First-principles data

| compound | space group | case | theory | remark | result | measured |
|---|---|---|---|---|---|---|
| FeB-type TiSi(010) surface | Pnma, no. 62 | 9.1 Å film | DFT-PBEsol | - | E_surf 2.2 J/m² | - |
| Sr4Al3GaSi4H4 | P3m1, no. 156 | - | PET-OMat-S (machine-learned potential) | - | arithmetic mean of the Voigt and Reuss shear moduli 41.96 GPa; polycrystalline Young's modulus (Hill) 98.79 GPa; c11 136.8 GPa; c12 34.05 GPa; c13 23.63 GPa; c33 60.73 GPa | - |
| low quartz (SiO2) | - | (0001) facet, 5.5 Å film | DFT-PBE | doubtful: it includes the strain energy of another functional's geometry | E_surf 2.3 J/m² | SiO2 (quartz, P3121): mean surface energy = 0.78 J/m² (powder) |
| In2GaAl2P5 | Cm | - | PET-OMat-S (machine-learned potential) | without LO-TO splitting | maximum zone-center phonon frequency (no LO-TO splitting) 423 cm⁻¹ | - |
| fcc Tc(001) surface | - | 9.7 Å film | DFT-PBE | - | mean nearest-neighbour distance 2.650 Å; slab thickness between the outermost nuclei 7.520 Å; minimum nearest-neighbour distance 2.629 Å | - |
| TiGeSi(010) surface | Fdd2, no. 43 | 4.3 Å film | DFT-PBEsol | - | workfunction 4.2 eV | - |
| HfSiO4(100) surface | P-421m, no. 113 | 6.7 Å film | WC | - | ionisation energy 7.8 eV | - |
| Ga2TeSe | - | neutral Ga vacancy (next to 1 Ga and 3 Se) in a sheet, 64-atom cell | DFT-PBE | - | distance between the outermost atomic planes 5.004 Å; average outward displacement of the defect's nearest neighbors -0.598 Å; maximum host-atom displacement 1.554 Å | - |
| Fe3CoPdNi | Amm2, no. 38 | - | BLYP | - | mean density of states in a window of roughly ±0.4 eV centred on EF 0.969 states/eV per atom; spin polarization near EF -35.55 %; maximum local spin moment 2.681 μ_B | - |
| CsK4 | C2/m | (010) surface, 14.7 Å film | PET-MAD-S 1.6 (machine-learned potential) | - | E_surf 0.1 J/m² | - |
| BAlN2 | - | thin film exposing the (11-20) face, about 9 Å thick (on the ordered crystal's own axes) | r2SCAN+rVV10 | - | CBM depth below vacuum 2.3 eV | - |
| GaAlAsSb | P3m1 | (11-20) surface, 8.5 Å film | DFT (LDA) | - | computed bandgap energy 1.0 eV | - |
| CdHg3SeTe3 | Pmm2, no. 25 | neutral cadmium self-interstitial, 32-atom cell | DFT-PBEsol | - | computed HOMO-LUMO energy gap ΔEHL 0.000 eV | - |
| B20 MnSi | P213 | (001) surface, 9.0 Å film | DFT-PBEsol | - | mean density of states in a window of roughly ±0.2 eV centred on EF 0.572 states/eV per atom; spin polarization near EF -36.07 %; maximum local spin moment 2.634 μ_B | - |
| AgCuAl2O4 | P-6m2, no. 187 | - | SevenNet-l3i5 (machine-learned potential) | - | bulk elastic modulus 157 GPa | - |
| WSBr(001) surface | F-43m, no. 216 | 15.1 Å film | HSE06@PBE | - | ionisation energy 4.9 eV | - |